{"compound": "Nb₂Te", "space_group": "P4/nmm, tetragonal", "method": "r2SCAN+rVV10", "average Bader volume per Nb atom [Å^3]": 17.4, "average Bader volume per Te atom [Å^3]": 30.1}
{"compound": "Sc4Ru2PdSn", "space_group": "R-3m", "method": "r2SCAN", "CIE L*": 71, "redness (a*)": -2, "color parameter b*": 0.00, "C*": 2}
{"compound": "NbSeCl", "space_group": "R3m", "method": "r2SCAN+rVV10", "EFG Vzz (Cl) [×10²¹ V/m²]": 0.102, "ηQ(Cl)": 0.00, "absolute value of the nuclear quadrupole coupling constant of chlorine [MHz]": 0.201, "highest Cl NQR frequency [MHz]": 0.100}
{"compound": "Ni6PtSb", "space_group": "Fm-3m", "method": "r2SCAN", "ħω_p (intraband, unscreened) [eV]": 3.86, "lowest volume plasmon energy Ep [eV]": 16.35, "plasmonic figure of merit −ε′/ε″ at 633 nm": 0.66, "opaque-surface solar absorptance α_sol [%]": 31, "T_vis of a 10 nm film [%]": 24, "average interband dielectric loss factor ε″ over the 800–2500 nm band": 61}